rutile-phase TiO2 containing 2 Ga in place of Ti and 1 vacant O site per 8 formula units (film orientation: (101), in-plane lattice: clamped to IrO2, space group: P1, configuration: lowest in energy found) was studied in r²SCAN+rVV10 (remark: not checked against measurements; for one orientation of the dopants; the film keeps a shear from its dopants' order), where its strain imposed on the film's plane through the basal lattice constant (positive if tensile) equals -2.33 % and its strain imposed on the film's plane through lattice constant c (positive if tensile) equals 6.29 %.